First-principles data

Compound, Symmetry, Functional, Spin splitting of the valence band [meV], Spin-splitting coefficient αVB [eV Å], Energy separation of the spin-split conduction bands [meV], Linear spin-splitting coefficient of the conduction band [eV Å]
Cs2Rb2CdP2 (cesium rubidium cadmium phosphide), R-3m, r²SCAN+SOC, 0.00, 0.00, 0.00, 0.00
CaC2O4 (calcium oxalate), Pmna, r²SCAN+SOC, 0.00, 0.00, 0.00, 0.00
BaYTe2F, P4/mmm, r²SCAN+SOC, 0.00, 0.00, 0.00, 0.00
K2GeSe2S, P-1, r²SCAN+SOC, 0.00, 0.00, 0.00, 0.00